DFT results

r2SCAN+rVV10 run on Ba₂SrReO₆ [C2/m], neutral barium-site vacancy, 30-site supercell finished: density of states within about 0.4 eV of the Fermi energy = 0.374 states/eV per atom
hybrid DFT (HSE06) run on WMo₈Pt₃ [P2/m], neutral platinum-site vacancy (next to 10 Mo and 2 W), 24-site supercell finished: density of states within about 0.4 eV of the Fermi energy = 0.713 states/eV per atom
DFT-PBEsol run on W2Mo3N5 [P-6m2], P substituting for N (site 1 of 3), 6.67% P finished: density of states within about 0.4 eV of the Fermi energy = 0.492 states/eV per atom
DFT-PBEsol run on Ti₅V₃C₄ [Cm], neutral carbon-site vacancy (site 4 of 4), 36-site supercell finished: density of states within about 0.4 eV of the Fermi energy = 0.759 states/eV per atom
DFT (r2SCAN) run on Cu3AsS4 [P-43m], Si substituting for As, 1 in 4 finished: density of states within about 0.4 eV of the Fermi energy = 0.399 states/eV per atom
r2SCAN+SOC run on Ta₂Ti₃C₅ [R3̄m], neutral titanium-site vacancy (site 2 of 2), 40-site supercell finished: density of states within about 0.4 eV of the Fermi energy = 0.244 states/eV per atom
TM run on TaIr [Pmma] finished: density of states within about 0.4 eV of the Fermi energy = 0.768 states/eV per atom
DFT-PBEsol run on Ta4B3Sn [P63/mmc], neutral B vacancy (site 1 of 2), 48-atom cell finished: density of states within about 0.4 eV of the Fermi energy = 0.318 states/eV per atom
r2SCAN+rVV10 run on ZnC [P-3m1], neutral Zn vacancy, 36-atom cell finished: density of states within about 0.4 eV of the Fermi energy = 0.157 states/eV per atom
DFT-PBEsol run on TiCu₇Al₅ [C2], neutral copper-site vacancy (site 3 of 3), 26-site supercell finished: density of states within about 0.4 eV of the Fermi energy = 0.407 states/eV per atom
DFT (r2SCAN) run on ScPt₁₂Sn₃ [P4/mmm], neutral scandium-on-tin antisite defect (site 1 of 2), 32-site supercell finished: density of states within about 0.4 eV of the Fermi energy = 0.472 states/eV per atom
r2SCAN+D3(BJ) run on Sb₁₀Se₃ [R3̄m], substitutional bromine on the selenium site (6-fold site), on 1 of 12 sublattice sites finished: density of states within about 0.4 eV of the Fermi energy = 0.195 states/eV per atom
r2SCAN+SOC run on Ba₄ZnIn₂ [I4/mmm], substitutional lead on the indium site, on 1 of 8 sublattice sites finished: density of states within about 0.4 eV of the Fermi energy = 0.860 states/eV per atom
BEEF-vdW run on SrNi₄Cu₈ [C2/m], substitutional zinc on the nickel site, on 1 of 8 sublattice sites finished: density of states within about 0.4 eV of the Fermi energy = 0.539 states/eV per atom
DFT-PBEsol run on Ba₂TiMoO₆ [I4/mmm], substitutional nitrogen on the oxygen site, on 1 of 18 sublattice sites finished: density of states within about 0.4 eV of the Fermi energy = 0.300 states/eV per atom
DFT (LDA) run on silver bismuth telluride [R3̄m] finished: density of states within about 0.4 eV of the Fermi energy = 0.245 states/eV per atom
DFT (r2SCAN) run on Sc₃RhGaAl₂Ge₂ [Amm2] finished: density of states within about 0.4 eV of the Fermi energy = 0.324 states/eV per atom, G_Hill = 80.03 GPa, VRH-averaged elastic modulus E = 194.1 GPa, isotropic Poisson ratio (VRH) = 0.213, longitudinal acoustic velocity (polycrystalline average) = 6.366 km s⁻¹, polycrystalline shear wave velocity = 3.846 km s⁻¹
vdW-DF2 run on RuCo₂Rh₃Al₆ [Pmm2] finished: density of states within about 0.4 eV of the Fermi energy = 0.294 states/eV per atom
DFT-PBEsol run on MoIrSi [Pnma], neutral iridium-site vacancy, 24-site supercell finished: density of states within about 0.4 eV of the Fermi energy = 0.724 states/eV per atom
r2SCAN+SOC run on ScHfN₂ [P4/mmm], substitutional titanium on the hafnium site, on 1 of 8 sublattice sites finished: density of states within about 0.4 eV of the Fermi energy = 0.229 states/eV per atom
DFT (LDA) run on CaRhGe₃ [I4mm], substitutional cadmium on the calcium site, on 1 of 5 sublattice sites finished: density of states within about 0.4 eV of the Fermi energy = 0.377 states/eV per atom
DFT (r2SCAN) run on MnPd6Al [P4/mmm] finished: density of states within about 0.4 eV of the Fermi energy = 0.743 states/eV per atom, spin polarisation near the Fermi level = -4.36 %, highest spin moment of any atom = 4.225 μB
DFT-PBEsol run on Ti₂Mo₂Rh [I4/mmm], substitutional niobium on the molybdenum site, on 1 of 10 sublattice sites finished: density of states within about 0.4 eV of the Fermi energy = 0.546 states/eV per atom
DFT (r2SCAN) run on La₅GaAl₂ [I4/mcm], neutral aluminum-site vacancy, 32-site supercell finished: density of states within about 0.4 eV of the Fermi energy = 1.025 states/eV per atom
LDA (VWN) run on Sc2InAlC [P4/mmm] finished: density of states within about 0.4 eV of the Fermi energy = 0.287 states/eV per atom
DFT-PBEsol run on Mg₃La₃PdAu₂ [P31m], neutral lanthanum-on-magnesium antisite defect, 54-site supercell finished: density of states within about 0.4 eV of the Fermi energy = 0.870 states/eV per atom
r2SCAN+D3(BJ) run on In₂Al₂NAs₃ [Amm2] finished: density of states within about 0.4 eV of the Fermi energy = 0.146 states/eV per atom
MS1 run on Hf₄InTe₈ [R3̄m] finished: density of states within about 0.4 eV of the Fermi energy = 0.336 states/eV per atom
DFT (r2SCAN) run on Nb₂Mo₂WAl [Cm] finished: density of states within about 0.4 eV of the Fermi energy = 0.770 states/eV per atom, mixing enthalpy with respect to C2/m Mo₄WAl and C2/m Nb₄WAl = -3.131 meV per atom
r2SCAN+SOC run on PtPdAgGa [P4mm], neutral Ga vacancy, 32-atom cell finished: density of states within about 0.4 eV of the Fermi energy = 0.268 states/eV per atom
hybrid DFT (HSE06) run on Rh₇Sn [Fm3̄m], substitutional antimony on the tin site, on 1 of 4 sublattice sites finished: density of states within about 0.4 eV of the Fermi energy = 0.740 states/eV per atom
HISS run on Ta₃WIr₄ [Pmmm], substitutional silver on the iridium site (next to 4 Ir and 8 Ta), on 1 of 16 sublattice sites finished: density of states within about 0.4 eV of the Fermi energy = 0.416 states/eV per atom